{"compound": "SnZnN₂", "space_group": "Pmc2₁, #26", "system": "temperature: 50", "method": "PET-MAD, anharmonic (SCPH), on a structure that the potential relaxed and DFT didn't", "lowest static phonon frequency in the supercell at 50 K (SCPH, machine-learned potential) [cm^-1]": 69, "lowest static phonon frequency among unit-cell-doubling modes at 50 K from SCPH using a machine-learning interatomic potential [cm^-1]": 69, "static-limit frequency of the softest q = 0 optical phonon at 50 K from SCPH with a machine-learned force field [cm^-1]": 89, "σ^A(50 K) from SCPH using an ML potential": 0.18, "mean atomic volume at 50 K by SCPH with a machine-learned force field (MLFF) [Å³/atom]": 13.53, "vibrational contribution to the free energy at 50 K by SCPH with a machine-learned force field (MLFF) [meV per atom]": 66.1}